DFT results

InY2AlN4 [P-4m2, No. 115], -1% uniaxial strain along [100]
functional: SevenNet-l3i5+D3(BJ) (machine-learned potential)
V/N: 14.9 Å3/atom

BiPb2TaO6 [Pmm2, No. 25]
functional: MACE-MPA-0 (machine-learned potential)
V/N: 17.7 Å3/atom

PdNiGe2 [P2_1/m, No. 11], -2.25% uniaxial strain along [010]
functional: DFT (PBEsol)
V/N: 14.5 Å3/atom

CrNbTe4 [P2/m]
functional: DFT-LDA
V/N: 24.8 Å3/atom